Calculated properties

formula, symmetry, case, method, mean NN distance [Å], mean distance between the lead site and the 9 closest atoms [Å]
La4Pb2O, I4/mmm, on the lattice of La4Sn2O, DFT (r2SCAN), 2.860, 3.457